First-principles data

elementary step Ta(NH)F* → Ta(NH)* + F* on the N-terminated (10-11) surface of ε-phase TaN by rev-vdW-DF2 → Ta-F distance in the transition state (breaking bond) 2.74 Å, magnitude of the transition state's imaginary frequency (rigid slab) 137 cm-1, net Bader charge on the adsorbate in the transition state -0.83 e, zero-point correction to the forward barrier -0.03 eV